HSE06 predicts that Al2InAs2Sb (Cm) has an electron effective mass of 0.11 mₑ.
SG4 gives InSc2Al2N5 (Imm2) an electron effective mass of 0.72 mₑ.